## CdOsH6 in R-3
DFT-PBEsol results
heat of formation: 0.5 eV per atom